Computed values

diamond cubic Si in Fd-3m, In on Si's site next to interstitial Ni, charge 0, spin 1/2, about Cs symmetry, nucleus: Si with 4 Si at 2.33 to 2.45 Å and 1 Ni at 2.37 Å, 2.37 Å from the atom with the most spin, mean of 2 alike; DD-PBE0 on HSE06 geometries; spin density integrated over the atom's Voronoi cell: 0.007 electrons
orthorhombic HfO2 in Pca21, No. 29, F substituting for O next to La substituting for Hf, charge -1, spin 1/2, on the O site with 3 Hf at a mean 2.10 Å, about C1 symmetry, nucleus: Hf with 7 O at 2.05 to 2.25 Å, 3.14 Å from the atom with the most spin; DD-PBE0 on HSE06 geometries (remark: this charge is never the stable one; the electron may be partly the host's own); spin density integrated over the atom's Voronoi cell: 0.220 electrons
alpha-quartz SiO2 in P3221, No. 154, Ir interstitial, charge +2, spin 1/2, about C1 symmetry, nucleus: Si with 4 O at 1.58 to 1.68 Å, 2.94 Å from the atom with the most spin; r²SCAN on HSE06 geometries; spin density integrated over the atom's Voronoi cell: 0.001 electrons
3C-SiC in F-43m, No. 216, Mn substituting for Si, 3C polytype, charge 0, spin 3/2, about Cs symmetry, nucleus: Si with 4 C at 1.88 to 1.89 Å, 3.08 Å from the atom with the most spin, mean of 2 alike; HSE06 hybrid DFT; spin density integrated over the atom's Voronoi cell: 0.007 electrons; site-projected net spin of s character (PAW sphere): 0.003 electrons; local p-channel spin population (PAW-sphere projection): 0.005 electrons; Nd↑ − Nd↓ in the atom's PAW sphere: -0.002 electrons
rutile TiO2 in P42/mnm, Fe on Ti's site, charge -1, spin 5/2, about D2h symmetry, nucleus: Ti with 6 O at 1.90 to 2.05 Å, 3.51 Å from the atom with the most spin, mean of 4 alike; DD-PBE0 on HSE06 geometries; spin density integrated over the atom's Voronoi cell: 0.015 electrons
GaP, Pd substituting for Ga, charge 0, spin 3/2, about Td symmetry, nucleus: Ga with 4 P at 2.36 Å, 6.67 Å from the atom with the most spin, mean of 12 alike; PBEsol on HSE06 geometries (remark: the ground state is unsure); spin density integrated over the atom's Voronoi cell: 0.000 electrons
beta-Si3N4 in P63/m, Ge on Si's site next to Ge on Si's site, charge -1, spin 1/2, about C1 symmetry, nucleus: Si with 4 N at 1.70 to 1.75 Å, 3.15 Å from the atom with the most spin; PBEsol on HSE06 geometries (remark: this charge is never the stable one); spin density integrated over the atom's Voronoi cell: 0.008 electrons
Ge, substitutional C next to the H interstitial, at the measured lattice, charge 0, spin 1/2, about C3v symmetry, nucleus: Ge with 4 Ge at 2.44 to 2.45 Å, 7.74 Å from the atom with the most spin, mean of 3 alike; HSE06 hybrid DFT; spin density integrated over the atom's Voronoi cell: 0.008 electrons; site-projected net spin of s character (PAW sphere): 0.001 electrons; local p-channel spin population (PAW-sphere projection): 0.003 electrons
monoclinic ZrO2 in P21/c, No. 14, Cl substituting for O next to interstitial O, charge -2, spin 1/2, on the O site with 3 Zr at a mean 2.09 Å, about C1 symmetry, nucleus: Zr with 7 O at 2.05 to 2.21 Å, 3.38 Å from the atom with the most spin; HSE06 hybrid DFT; spin density integrated over the atom's Voronoi cell: 0.020 electrons; site-projected net spin of s character (PAW sphere): 0.003 electrons; Nd↑ − Nd↓ in the atom's PAW sphere: 0.015 electrons
rutile SnO2, Al substituting for Sn next to N substituting for O, charge -1, spin 1/2, about C2v symmetry, nucleus: Sn with 6 O at 2.04 to 2.07 Å, 4.78 Å from the atom with the most spin; PBEsol on HSE06 geometries; spin density integrated over the atom's Voronoi cell: -0.001 electrons
zinc blende Si0.5Ge0.5, Co substituting for Si, an ordered alloy, charge -1, spin 1, about Cs symmetry, nucleus: Ge with 3 Si at 2.39 to 2.41 Å and 1 Co at 2.41 Å, 2.41 Å from the atom with the most spin; DD-PBE0 on HSE06 geometries; spin density integrated over the atom's Voronoi cell: -0.081 electrons
GaAs, Ga on the As site next to Zn substituting for Ga, charge 0, spin 1/2, about Cs symmetry, nucleus: Ga with 3 Ga at 2.40 to 2.50 Å, part of the defect and with the most spin; r²SCAN on HSE06 geometries (remark: probably depends on the cell's size); spin density integrated over the atom's Voronoi cell: 0.203 electrons
A-La2O3, Co substituting for La, charge +3, spin 5/2, about Cs symmetry, nucleus: Co with 4 O at 1.79 to 1.83 Å, part of the defect and with the most spin; r²SCAN on HSE06 geometries (remark: a lower, rearranged state exists); spin density integrated over the atom's Voronoi cell: 3.143 electrons
alpha-Al2O3, Cl substituting for O next to Ga substituting for Al, charge 0, spin 1/2, about C1 symmetry, nucleus: O with 3 Al at 1.83 to 1.93 Å and 1 Ga at 1.98 Å, 1.98 Å from the atom with the most spin; r²SCAN on HSE06 geometries (remark: this charge is never the stable one); spin density integrated over the atom's Voronoi cell: 0.103 electrons
diamond (C), substitutional Ge next to interstitial C, charge +1, spin 1/2, about C1 symmetry, nucleus: C with 3 C at 1.30 to 1.44 Å, part of the defect and with the most spin; r²SCAN on HSE06 geometries; spin density integrated over the atom's Voronoi cell: 0.499 electrons
ordered Hf0.5Zr0.5O2 in Pc, No. 7, Ti substituting for Hf next to Y substituting for Hf, polar orthorhombic phase, Hf and Zr in alternate (001) planes, charge 0, spin 1/2, about C1 symmetry, nucleus: Hf with 7 O at 2.09 to 2.21 Å, 2.13 Å from the atom with the most spin; DD-PBE0 on HSE06 geometries (remark: a lower, rearranged state exists); spin density integrated over the atom's Voronoi cell: -0.007 electrons
HfSiO4 in I41/amd, Al on Si's site next to F on O's site, charge +1, spin 1/2, about C1 symmetry, nucleus: F with 1 Al at 1.73 Å and 2 Hf at 2.19 to 2.48 Å, part of the defect, 2.78 Å from the atom with the most spin; HSE06 hybrid DFT; spin density integrated over the atom's Voronoi cell: 0.002 electrons; local p-channel spin population (PAW-sphere projection): 0.003 electrons
InP, Si substituting for In next to a P monovacancy, charge +1, spin 1/2, about Cs symmetry, nucleus: In with 3 P at 2.59 to 2.67 Å and 1 In at 3.22 Å, 4.13 Å from the atom with the most spin, mean of 2 alike; PBEsol on HSE06 geometries; spin density integrated over the atom's Voronoi cell: 0.026 electrons
GaN, In substituting for Ga next to Mn substituting for Ga, charge -1, spin 5/2, about Cs symmetry, nucleus: Mn with 4 N at 2.06 to 2.07 Å, part of the defect and with the most spin; r²SCAN on HSE06 geometries; spin density integrated over the atom's Voronoi cell: 4.466 electrons
AlN, Sc substituting for Al next to Si substituting for Al, charge 0, spin 1/2, about C1 symmetry, nucleus: Al with 4 N at 1.87 to 1.90 Å, 5.32 Å from the atom with the most spin; DD-PBE0 on HSE06 geometries; spin density integrated over the atom's Voronoi cell: 0.009 electrons
beta-Ga2O3, Ta substituting for Ga, charge +1, spin 1/2, on the Ga site with 6 O at a mean 2.00 Å, about Cs symmetry, nucleus: Ta with 6 O at 1.97 to 2.14 Å, part of the defect and with the most spin; HSE06 hybrid DFT (remark: sensitive to the k-mesh); spin density integrated over the atom's Voronoi cell: 0.724 electrons; site-projected net spin of s character (PAW sphere): 0.152 electrons; local p-channel spin population (PAW-sphere projection): 0.001 electrons; Nd↑ − Nd↓ in the atom's PAW sphere: 0.713 electrons; f-electron spin density integrated over the atomic PAW sphere: 0.001 electrons